Simulation summary

Within HSE, the (1 0 0) facet of Ag3 La4 Sn1 (I4/mmm) (10.8-Å-thick slab) (remark: doubtful: it includes the strain energy of another functional's geometry) is found to have a surface energy per unit area of 0.8 J/m2.
Within HSE, a sheet of I2 Pb1 (P3m1) (thickness 1 layer) is found to have an E_vac − E_VBM of 6.9 eV.
The (101̄1) facet of Mn1 Sn1 (P6/mmm) (7.4-Å-thick slab) was studied in HSE (remark: doubtful: it includes the strain energy of another functional's geometry), where its surface energy per unit area equals 0.6 J/m2.
Within r²SCAN, a neutral Zn vacancy in ScPt2Zn (I4/mmm) (32-atom cell, from the pure elements) is found to have a formation enthalpy of 1.4 eV.
The point defect Ga_{Sb} in A15 V₃Sb (Pm3̄n) (site fraction 1/8) was studied in HSE, where its electronic DOS in a window of about ±0.4 eV centered on the Fermi energy equals 0.496 states/eV per atom.
Within HSE, the (112̄0) facet of Ba1 Ge1 Rh1 Sr1 (R3m) (4.3-Å-thick slab) is found to have a theoretical band gap of 0.0 eV.
The point defect Va_{O}⁰ in La1 O6 Os1 Ra2 (Fm3̄m) (supercell size: 30 atoms) was studied in r²SCAN (remark: not the ground state), where its net magnetic moment of the simulation cell (spin only) equals 9 μ_B and its largest local magnetic moment (spin contribution) equals 1.651 μ_B.
The point defect Va_{Zn}⁰ in Ba1 Ca1 Ga2 Zn2 (P3̄m1) (supercell size: 24 atoms) was studied in r²SCAN, where its average displacement of first-nearest-neighbor atoms away from the defect site equals 0.194 Å and its maximum host-atom displacement equals 0.211 Å.
Within AM05, the point defect Si_{Sb} in Ba1 In1 Sb1 (Pnma) (site fraction 1/8) (remark: doubtful: it includes the strain energy of another functional's geometry) is found to have a substitution energy of 1.3 eV.
The point defect I_{Te} in Mg1 Pd5 Te1 (P4/mmm) (site fraction 1/4) was studied in SOGGA (remark: doubtful: it includes the strain energy of another functional's geometry), where its substitution energy equals 1.3 eV.
The (010) surface of CoAl2Si2 (C2/m) (7.3 Å film) was studied in r²SCAN, where its workfunction equals 4.8 eV.
Cs2 O4 U1 (I4/mmm) was studied in GGA-PBEsol, where its average volume per atom equals 20 Å³/atom.
The (1 1 0) facet of Al1 Fe1 Ru1 Ti1 (F4̄3m) (4.2-Å-thick slab) was studied in GGA-PBEsol, where its nearest-neighbor distance averaged over all atoms equals 2.409 Å, its distance between the top and bottom atomic planes of the slab equals 2.408 Å and its minimum distance between any two atoms equals 2.363 Å.
The point defect Zn_{Ag} in Ag2 Ga1 Ge1 Sr1 (I4mm) (site fraction 1/10) was studied in r²SCAN+SOC (remark: doubtful: it includes the strain energy of another functional's geometry), where its substitution energy equals -0.3 eV.
Within optB88-vdW, the point defect Va_{S}⁰ (next to 1 Nb and 2 Sn) in a sheet of Nb1 S6 Sn2 (supercell size: 27 atoms) is found to have an electronic DOS in a window of about ±0.4 eV centered on the Fermi energy of 0.263 states/eV per atom.
Within GGA-PBEsol, Ge1 S2 Sn1 Te2 (C2) is found to have an orientationally averaged effective hole mass (harmonic average) of 0.784 m₀ and an excess enthalpy over a mechanical mixture of I4̄ SnGeS₄ and I4̄ SnGeTe₄ of 14.55 meV atom⁻¹.